{"compound": "InGaZnO4 (amorphous, 6.9 surface OH per nm²)", "system": "surface Ga atom (bonded to 5 O; 2.7 Å below the adsorbate-free surface's top heavy atom) beside intact adsorbed AlCl3, areal coverage of 0.86 per square nanometer", "method": "PBEsol ΔSCF on r2SCAN+rVV10 geometries", "remark": "its lab check passed, but had no case like this; one small patch, and a learned potential made the glass; the surface is metastable, as it has a lower form; a bond of the surface opens", "Ga 2p3/2 core-level shift with respect to the substrate line [eV]": 0.54}
{"compound": "ordinary oxygen site in the vicinity of the interface of amorphous HfO2 on amorphous InGa3Zn2O8", "system": "0.7 Å into the amorphous InGa3Zn2O8 from interface 2, total charge +1, reaction: O-H → H on another O, sought towards the channel's middle", "method": "DFT (r2SCAN)", "remark": "one path at one site in one model; an end point may not be fully relaxed; not checked against measurements", "forward reaction barrier [eV]": 0.13}
{"compound": "gaseous SnMe2(SMe)", "system": "name: (methanethiolato)dimethyltin", "method": "ωB97M-V//ωB97X-D3(BJ)", "remark": "not checked against measurements", "adiabatic IE [eV]": 6.32}
{"compound": "SiCl2SiCl3(ads) → SiCl3(ads) + SiCl2(ads) on hexagonal MoSi2(10-11) (Si termination)", "method": "harmonic transition-state theory on r2SCAN+rVV10//rev-vdW-DF2", "remark": "the same calculation in rev-vdW-DF2 missed its lab check on barriers", "log10 kf(200 °C) in s⁻¹": 8.2, "log10 kf(300 °C) in s⁻¹": 9.0, "log10 kf(400 °C) in s⁻¹": 9.5, "log10 of the reverse rate constant in s⁻¹ at 300 °C, per site at unit coverages": 1.8}
{"compound": "sinoite (Si2N2O)", "system": "Al–H defect pair (Al_Si–H_i), charge +1, spin 1/2, about C1 symmetry, nucleus: Al with 1 O at 1.68 Å and 3 N at 1.78 to 1.93 Å, part of the defect, 1.88 Å from the atom with the most spin", "method": "DD-PBE0 on HSE06 geometries", "remark": "the isotropic part lacks core polarization", "²⁷Al isotropic hyperfine coupling constant [MHz]": -24.1, "²⁷Al dipolar hyperfine coupling b (A∥ = a_iso + 2b) [MHz]": 0.52}
{"compound": "an interstitial H2 molecule in amorphous In-Ga-Zn oxide (In:Ga:Zn = 2:1:3)", "system": "mean over sites beside voids", "method": "HSE06 (relaxed in HSE06)", "remark": "a learned potential made the glass; not checked against measurements", "lowest activation energy Ea for single-step conversion of H2 to an M–H/OH pair at net charge 0 [eV]": 0.51, "lowest single-jump migration energy Em of H2 (charge 0) [eV]": 1.03}
{"compound": "fluorite-type CoSi2", "system": "In-for-Co substitution", "method": "DFT (PBEsol)", "remark": "not checked against measurements", "relaxation volume [Å3]": 18.4, "rate of change of formation energy with (001) in-plane biaxial tensile strain [meV/%]": -174, "strain coefficient of the formation energy for uniaxial stress along [100], tension positive [meV/%]": -54}
{"compound": "amorphous indium gallium oxide (In:Ga = 3:1 in atomic ratio) with interstitial oxygen", "system": "peroxo species when q = 0, r(O–In) = 2.23, 2.24 Å and, for the partner atom, r(O′–In) = 2.07, 2.17 Å", "method": "DD-PBE0", "remark": "a learned potential made the glass; not checked against measurements, and a related check on crystals missed; one site in one model", "(0/2−) defect level below the bottom of the conduction band [eV]": 1.00, "(0/2−) defect level above the top of the valence band [eV]": 2.02}
{"compound": "a regular O atom near the interface of amorphous HfO2 on amorphous InGaZn4O7", "system": "1.8 Å into the amorphous InGaZn4O7 from interface 1, total charge +1, reaction: O-H → H on another O, sought towards the channel's middle", "method": "HISS", "remark": "one path at one site in one model; not checked against measurements", "forward reaction barrier [eV]": 0.40, "activation energy of the reverse reaction [eV]": 0.14, "reaction energy, ΔE [eV]": 0.26}
{"compound": "unsupported 6-cation-layer (001) slab cleaved from ferroelectric o-HfO2 (Pca21)", "system": "polarization along c, 1 F⁻ adsorbed on the positive surface and 1 H⁺ on the negative surface per 26 Å² cell", "method": "r2SCAN+rVV10", "remark": "not checked against measurements", "interlayer separation Δz between cation planes 1 and 2 (plane 1 at the positive polar surface) [Å]": 2.379, "interlayer separation Δz between cation planes 2 and 3 (plane 1 at the positive polar surface) [Å]": 2.499, "interlayer separation Δz between cation planes 3 and 4 (plane 1 at the positive polar surface) [Å]": 2.503, "interlayer separation Δz between cation planes 4 and 5 (plane 1 at the positive polar surface) [Å]": 2.528, "interlayer separation Δz between cation planes 5 and 6 (plane 1 at the positive polar surface) [Å]": 2.486}
{"compound": "pyrrole adsorbed on bare Mo(110)", "system": "associative (non-dissociative) adsorption at 0.89 nm⁻²", "method": "r2SCAN+rVV10", "adsorbate charge state from Bader charge analysis (net charge, electron gain negative) [e]": -1.02, "work function shift upon adsorption [eV]": -0.95}
{"compound": "LiTl", "space_group": "Pm-3m", "system": "at the r2SCAN equilibrium geometry", "method": "r2SCAN+SOC + Boltzmann transport with a constant mean free path", "remark": "not checked against measurements", "transverse orbital magnetoresistance ratio averaged over three axes for field times mean free path of 100 T nm [%]": 0.72, "transverse orbital magnetoresistance ratio averaged over three axes for field times mean free path of 1000 T nm [%]": 24, "longitudinal orbital MR (three-axis average, field × mean free path = 100 T nm) [%]": 0.20, "longitudinal orbital MR (three-axis average, field × mean free path = 1000 T nm) [%]": 7.7}